1. h-boron nitride, B on the N site next to an Al-for-B substitution (BN–AlB), at the measured lattice, charge +3, spin 1/2, about Cs symmetry, nucleus: B with 3 N at 1.43 to 1.55 Å, 2.47 Å from the atom with the most spin: DD-PBE0 on HSE06 geometries isotropic hyperfine parameter a for ¹¹B 13.0 MHz, ¹¹B anisotropic hyperfine constant b (A∥ = a + 2b) -0.99 MHz, ¹¹B quadrupolar coupling constant CQ 3.59 MHz, site spin magnetisation (Voronoi-cell integration) 0.027 electrons